Simulation summary

GFN1-xTB (tight binding) run on Al4P2AsSb (P3m1) finished: modulus of rigidity (Hill average) = 22.56 GPa, E_VRH = 61.09 GPa, C11 = 105.0 GPa, C12 = 63.83 GPa, C13 = 38.23 GPa, C33 = 136.4 GPa
r2SCANh run on Ca2AlBiO6 (calcium aluminum bismuth oxide) (I4/m), fixed Sr2AlBiO6 cell finished: computed band-gap energy = 2.31 eV